formula & case & theory & remark & mean ICOHP in the unmodified structure for the back bonds to Ni that remain intact when surface Al binds 2 added O and is lifted [eV] & bond-averaged ICOHP after modification between a lifted surface Al bound to 2 added O and the Ni neighbours to which it is still back-bonded [eV] \\
\hline
bare NiAl(110) following oxygen adsorption, 8.7 × 10¹⁴ cm⁻² O added & cell area 0.92 nm² & r²SCAN+rVV10 & a rebuilt layer, which a real surface needn't reach; from a provisional projection & -1.43 & -1.87 \\